Simulation summary

## SnPtSc2 [P21/m], (010) slab, slab thickness = 8.8 Å
r2SCAN+SOC results
calculated band gap: 0.00 eV

## MoTiSe4 [Cm], 2D sheet, layer count 1
r2SCAN+D3(BJ) results
energy of cleavage: 0.46 J m⁻²

## GaAu2Ba5 [I4/mcm], neutral antisite Au on the Ga sublattice (AuGa), cell size N_atoms = 32
hybrid DFT (HSE06) results
DOS within ~0.4 eV of EF: 0.804 states/eV per atom

## RuNbGe [P-6m2], (11-20) slab, slab thickness = 10.6 Å
DFT-PBEsol results
surface formation energy: 2.53 J m⁻²

## RhPdAs [P4/nmm]
DFT-PBEsol results
DOS within ~0.2 eV of EF: 0.147 states/eV per atom

## Al6Ni3CoRu2 [P4mm], neutral antisite Al on the Ni sublattice (AlNi) (next to 8 Al, 5 Ni and 1 Ru), cell size N_atoms = 48
DFT-PBEsol results
DOS within ~0.4 eV of EF: 0.449 states/eV per atom

## Ti4GaGeN2 [P-6m2], Sn substituting for Ga, 1 in 4
MACE-MPA-0 (machine-learned potential) results
energy of substitution: 0.48 eV

## Tl2BeSiTe4 [I-42m], (100) slab, slab thickness = 8.3 Å
HISS+SOC results
CBM depth below vacuum: 5.08 eV